Computed values

- monoclinic K₂Ca₆Si₄O₁₅ in P2/c, Si-site Al, on the 4g position, fractional coordinates 0.22, 0.21, 0.24: r²SCAN with HSE06 band edges number of unpaired spins in charge state 0 1, number of unpaired spins in charge state -1 0.00
- cubic ZrAuIn in F4̄3m, In-site C: r²SCAN with HSE06 band edges number of unpaired spins in charge state +1 0.00, number of unpaired spins in charge state 0 1, number of unpaired spins in charge state -1 0.00, number of unpaired spins in charge state -2 1
- tetragonal strontium gallium tantalate in I4/m, missing Sr atom: r²SCAN with HSE06 band edges (remark: further charges may be stable) number of unpaired spins in charge state +2 0.00, number of unpaired spins in charge state -1 1, number of unpaired spins in charge state -2 0.00
- alpha-aluminum oxide in R3̄c, O-site B: r²SCAN with HSE06 band edges (remark: further charges may be stable) number of unpaired spins in charge state +3 0.00, number of unpaired spins in charge state +2 1, number of unpaired spins in charge state +1 0.00, number of unpaired spins in charge state 0 1, number of unpaired spins in charge state -1 0.00, number of unpaired spins in charge state -2 1
- tetragonal ordered CuIn₀.₅Al₀.₅S₂ in I4̄, In on the Cu site, 2c lattice site at (0, 0.5, 0.25) in reduced coordinates: r²SCAN with HSE06 band edges number of unpaired spins in charge state +2 0.00, number of unpaired spins in charge state +1 1, number of unpaired spins in charge state 0 0.00
- trigonal ordered Mg₀.₂Zn₀.₈O in P3m1, O-site N, 1b site (1/3, 2/3, 0.42): r²SCAN with HSE06 band edges number of unpaired spins in charge state 0 1, number of unpaired spins in charge state -1 0.00
- monoclinic Cu₂SiS₃ in Cc, Cu-site Ni, Wyckoff position 4a (0, 0.25, 0.5): r²SCAN with HSE06 band edges number of unpaired spins in charge state +1 2, number of unpaired spins in charge state 0 1, number of unpaired spins in charge state -1 0.00
- Ca3WO6 in R-3, N on O's site, site 18f at 0.03 0.18 0.9: r²SCAN with HSE06 band edges number of unpaired spins in charge state +3 0.00, number of unpaired spins in charge state +2 1, number of unpaired spins in charge state +1 0.00, number of unpaired spins in charge state 0 1, number of unpaired spins in charge state -1 0.00
- polar orthorhombic hafnia in Pca2₁, Hf-site Mo: r²SCAN with HSE06 band edges number of unpaired spins in charge state +2 0.00, number of unpaired spins in charge state +1 1, number of unpaired spins in charge state 0 2, number of unpaired spins in charge state -1 3, number of unpaired spins in charge state -2 2, number of unpaired spins in charge state -3 1
- cubic ordered Cd₀.₇₅Zn₀.₂₅S in P4̄3m, S self-interstitial: r²SCAN with HSE06 band edges number of unpaired spins in charge state +1 1, number of unpaired spins in charge state 0 0.00
- triclinic magnesium pyrovanadate, O self-interstitial: r²SCAN with HSE06 band edges number of unpaired spins in charge state +2 2, number of unpaired spins in charge state +1 1, number of unpaired spins in charge state 0 0.00, number of unpaired spins in charge state -2 0.00
- monoclinic BiMgVO₅ in P2₁/c, Mg-site Al: r²SCAN with HSE06 band edges (remark: further charges may be stable) number of unpaired spins in charge state +1 0.00, number of unpaired spins in charge state 0 1
- tetragonal calcium selenogallate in I422, Ga self-interstitial: r²SCAN+rVV10 with HSE06 band edges number of unpaired spins in charge state +3 0.00, number of unpaired spins in charge state +2 1, number of unpaired spins in charge state +1 0.00
- rhombohedral LaSb₅O₁₂ in R3̄m, O-site C, site multiplicity 18, Wyckoff letter h, frac. coords 0.12 0.88 0.13: r²SCAN with HSE06 band edges number of unpaired spins in charge state +4 0.00, number of unpaired spins in charge state +2 0.00, number of unpaired spins in charge state +1 1, number of unpaired spins in charge state 0 0.00, number of unpaired spins in charge state -1 1, number of unpaired spins in charge state -2 0.00
- monoclinic CuAsO₄ in C2/m, O-site N, Wyckoff position 4i (0.44, 0, 0.14): r²SCAN+rVV10 with HSE06 band edges (remark: further charges may be stable) number of unpaired spins in charge state +2 1, number of unpaired spins in charge state +1 0.00
- Ca3SiO in Pnma, N on Si's site: r²SCAN with HSE06 band edges number of unpaired spins in charge state +1 0.00, number of unpaired spins in charge state 0 1
- tetragonal gold monochloride in I4₁/amd, Cl-site S: r²SCAN+rVV10 with HSE06 band edges number of unpaired spins in charge state 0 1, number of unpaired spins in charge state -1 0.00
- tetragonal scheelite lutetium niobate, missing O atom: r²SCAN with HSE06 band edges (remark: further charges may be stable) number of unpaired spins in charge state +2 0.00, number of unpaired spins in charge state +1 1, number of unpaired spins in charge state 0 0.00
- tetragonal bismuth chloride oxide, Cl-site S: r²SCAN+rVV10 with HSE06 band edges (remark: further charges may be stable) number of unpaired spins in charge state +3 2, number of unpaired spins in charge state +1 0.00, number of unpaired spins in charge state -1 0.00
- Ca2MgO3 in P-3m1, Mg vacancy: r²SCAN with HSE06 band edges number of unpaired spins in charge state -1 1, number of unpaired spins in charge state -2 0.00
- tetragonal AgMg₂InTe₄ in I4̄2m, missing In atom: r²SCAN+rVV10 with HSE06 band edges number of unpaired spins in charge state +2 1, number of unpaired spins in charge state +1 0.00, number of unpaired spins in charge state 0 1, number of unpaired spins in charge state -1 2, number of unpaired spins in charge state -2 1, number of unpaired spins in charge state -3 0.00
- tetragonal cadmium germanium nitride in I4̄2d, Ge-site Mn: r²SCAN with HSE06 band edges number of unpaired spins in charge state +2 1, number of unpaired spins in charge state +1 2, number of unpaired spins in charge state 0 3
- russellite BWO, W on the Bi site, Wyckoff position 4a (0.02, 0.58, 0.49): r²SCAN with HSE06 band edges (remark: further charges may be stable) number of unpaired spins in charge state +3 0.00, number of unpaired spins in charge state +2 1
- Ca(OH)Cl in P63mc, O on Cl's site: r²SCAN with HSE06 band edges (remark: further charges may be stable) number of unpaired spins in charge state 0 1, number of unpaired spins in charge state -1 0.00
- SrBe2N2 in I4/mcm, Si on N's site: r²SCAN with HSE06 band edges number of unpaired spins in charge state +3 0.00, number of unpaired spins in charge state +1 0.00, number of unpaired spins in charge state 0 1, number of unpaired spins in charge state -1 0.00
- monoclinic Ca₅(BO₃)₃F in Cm, F-site S: r²SCAN with HSE06 band edges number of unpaired spins in charge state +1 0.00, number of unpaired spins in charge state 0 1, number of unpaired spins in charge state -1 0.00
- monoclinic octachloronaphthalene in P2₁/c, Cl-site S, atomic position 4e: 0.47, 0.5, 0.16: r²SCAN+rVV10 with HSE06 band edges number of unpaired spins in charge state 0 1, number of unpaired spins in charge state -1 0.00
- orthorhombic Li₄Ca(BO₃)₂ in Pnnm, missing Ca atom: r²SCAN with HSE06 band edges (remark: further charges may be stable) number of unpaired spins in charge state -1 1, number of unpaired spins in charge state -2 0.00
- Mo2Se3S in P3m1, Se on Mo's site, site 1b at 1/3 2/3 0.49: r²SCAN+rVV10 with HSE06 band edges (remark: further charges may be stable) number of unpaired spins in charge state 0 0.00, number of unpaired spins in charge state -1 1
- c-zirconium(IV) nitride, missing N atom: r²SCAN with HSE06 band edges (remark: further charges may be stable) number of unpaired spins in charge state +3 0.00, number of unpaired spins in charge state +2 1, number of unpaired spins in charge state +1 0.00
- Sr2TiO(PO4)2 in Cc, N on O's site, site 4a at 0.38 0.13 0.29: r²SCAN with HSE06 band edges number of unpaired spins in charge state +3 0.00, number of unpaired spins in charge state +2 1, number of unpaired spins in charge state +1 0.00, number of unpaired spins in charge state -1 0.00
- rhombohedral ordered BaSe₀.₅S₀.₅ in R3̄m, Se on the S site: r²SCAN+rVV10 with HSE06 band edges number of unpaired spins in charge state +1 1, number of unpaired spins in charge state 0 0.00